First-principles data

| Compound | Symmetry | Method | Magnetic moment per atom [μB per atom] |
|---|---|---|---|
| ZrCo2SiC | #63 | r2SCAN | 0.00 |
| B20 PtAl | #198 | r2SCAN | 0.00 |